Calculated properties

DFT (r2SCAN) predicts that tetragonal LaPt2Zn2 [No. 123] has a (ρλ)_c of 23.98 10⁻¹⁶ Ω m².
DFT (r2SCAN) gives rhombohedral V2WTi2 [No. 166] a (ρλ)_c of 13.73 10⁻¹⁶ Ω m².
r2SCAN+D3(BJ)-ATM predicts that hexagonal ScBC [No. 194] has a (ρλ)_c of 16.76 10⁻¹⁶ Ω m².
DFT (r2SCAN) predicts that tetragonal palladium monotelluride [No. 131] has a (ρλ)_c of 42.59 10⁻¹⁶ Ω m².
DFT-PBEsol gives tetragonal Zr2AgAl [No. 139] (remark: doubtful) a (ρλ)_c of 14.89 10⁻¹⁶ Ω m².
DFT (r2SCAN) gives SrAg2Sn2 [I4/mmm] a (ρλ)_c of 12.06 10⁻¹⁶ Ω m².
DFT-PBEsol predicts that rhombohedral In3Te [No. 166] has a (ρλ)_c of 12.13 10⁻¹⁶ Ω m².
DFT (r2SCAN) gives YTaGa [P4/nmm] (on the lattice of ScTaGa) a (ρλ)_c of 43.66 10⁻¹⁶ Ω m².